Computed values

## a-InGaZnO (In:Ga:Zn = 1:3:2), O atom (bonded to 1 In, 2 Ga and 1 Zn; 3.13 Å from the defect) at interstitial H (charge -1; as H on metal; nearest metals Zn at 1.7 Å, Zn at 2.1 Å, Ga at 2.5 Å, In at 3.2 Å and Zn at 3.4 Å)
LAK on r²SCAN geometries results
remark: such values missed their lab check; a learned potential made the glass; usually not the lowest form at this charge
quadrupole coupling C_Q of ¹⁷O: -2.76 MHz

## amorphous InGaZnO4 of low density (5.53 g/cm³), O atom (bonded to 1 In and 2 Ga; 3.46 Å from the defect) at an O vacancy (charge 0; the missing O was bonded to 1 Ga and 2 Zn; nearest metals Ga at 1.4 Å, Zn at 1.8 Å, Ga at 2.9 Å, Zn at 3.1 Å and Ga at 3.8 Å)
HSE06 on r²SCAN geometries results
remark: such values missed their lab check; a learned potential made the glass
quadrupole coupling C_Q of ¹⁷O: 5.69 MHz

## In-Zn-O in the amorphous phase (In:Zn at. ratio 1:2), O atom (bonded to 2 In and 2 Zn; 3.97 Å from the defect) at interstitial H (charge +1; as a hydroxyl; nearest metals Zn at 2.3 Å, Zn at 2.4 Å, In at 2.4 Å, Zn at 2.4 Å and In at 2.8 Å)
LAK on r²SCAN geometries results
remark: such values missed their lab check; a learned potential made the glass
quadrupole coupling C_Q of ¹⁷O: 3.23 MHz

## a-InGaZnO (In:Ga:Zn = 5:1:6), O atom (bonded to 3 In and 1 Zn at 2.05 to 2.44 Å), defect-free, melt-quenched sample 2
HSE06 on r²SCAN geometries results
remark: such values missed their lab check; a learned potential made the glass
quadrupole coupling C_Q of ¹⁷O: -3.01 MHz

## In-Zn-O in the amorphous phase (In:Zn at. ratio 1:3), O atom (bonded to 1 In and 3 Zn; 3.94 Å from the defect) at an O vacancy holding one H (charge +1; as H on metal; the missing O was bonded to 1 In and 3 Zn; nearest metals Zn at 1.9 Å, In at 2.1 Å, Zn at 2.3 Å, Zn at 2.8 Å and Zn at 3.2 Å)
r²SCAN results
remark: such values missed their lab check; a learned potential made the glass
quadrupole coupling C_Q of ¹⁷O: 2.92 MHz
field-gradient asymmetry η: 0.64

## a-InGaZnO (In:Ga:Zn = 1:1:4), O atom (bonded to 1 Ga and 3 Zn; 3.27 Å from the defect) at an O vacancy (charge +2; the missing O was bonded to 1 In and 3 Zn; nearest metals Zn at 2.0 Å, Zn at 2.3 Å, In at 2.4 Å, Zn at 2.6 Å and Zn at 3.3 Å)
r²SCAN results
remark: such values missed their lab check; a learned potential made the glass; the sign means little, as η is near 1
quadrupole coupling C_Q of ¹⁷O: -2.75 MHz
field-gradient asymmetry η: 0.92

## a-InGaZnO (In:Ga:Zn = 2:3:1), O atom (bonded to 3 In and 1 Zn at 2.00 to 2.36 Å), defect-free, melt-quenched sample 1
r²SCAN results
remark: such values missed their lab check; a learned potential made the glass
quadrupole coupling C_Q of ¹⁷O: -1.97 MHz
field-gradient asymmetry η: 0.69

## amorphous Ga2O3, O atom (neighbours Ga at 1.84 Å (which has 4 O), Ga at 1.90 Å (5 O), Ga at 1.91 Å (3 O); 3.06 Å from the defect) at an O vacancy (charge 0; the missing O was bonded to 3 Ga; nearest metals Ga at 1.5 Å, Ga at 1.7 Å, Ga at 2.2 Å, Ga at 3.3 Å and Ga at 3.5 Å)
HSE06 on r²SCAN geometries results
remark: such values missed their lab check; a learned potential made the glass
quadrupole coupling C_Q of ¹⁷O: 5.81 MHz
field-gradient asymmetry η: 0.21